Al4ZnP4S (R3m) / vdW-DF2 / formation energy per atom: -0.90 eV per atom
MgSc2 (Cmcm) / PET-OMat-S (machine-learned potential) / formation energy per atom: -0.04 eV per atom
ZnMg2BeTe4 (P-42m) / DFT-r2SCAN / formation energy per atom: -0.74 eV per atom
HgAg2GeTeSSe2 (P1) / DFT-PBEsol / formation energy per atom: -0.15 eV per atom
CaZn3In (I4mm) / DFT-PBEsol / formation energy per atom: -0.22 eV per atom
ZnCuRuZr (Pmmm) / SevenNet-l3i5 (machine-learned potential) (remark: doubtful: it relaxed to a cell whose proportions differ from the given one's by over 8%) / formation energy per atom: -0.24 eV per atom
Sc2AlSi2 (Immm) / WC (remark: doubtful: it includes the strain energy of another functional's geometry) / formation energy per atom: -0.75 eV per atom
Al2Ga4BAs7 (R3m) / PET-OMAD-S (machine-learned potential) / formation energy per atom: -0.21 eV per atom
Ru6ZrP4 (P-6m2) / PET-OMAD-S (machine-learned potential) / formation energy per atom: -0.80 eV per atom
ordered In0.8Al0.2Bi (I-4) / DFT-r2SCAN / formation energy per atom: -0.07 eV per atom
Ga2SeS4 (C2/m) / HSE06+D3(BJ) / formation energy per atom: -0.59 eV per atom
KCuTe (P63/mmc) / DFT (LDA) / formation energy per atom: -0.56 eV per atom